According to r2SCAN ΔSCF, a-InGaZnO4 (pristine, quenched model 6) (remark: such values missed their lab check; a learned potential made the glass) has a shift of the mean ΔBE (O 1s − In 3d) from its value in crystalline In2O3 of 0.17 eV, a Δ(ΔBE) vs. crystalline β-Ga2O3 (mean O 1s BE minus mean Ga 2p BE) of -0.24 eV and a shift of the mean ΔBE (O 1s − Zn 2p) from its value in crystalline ZnO of -0.40 eV.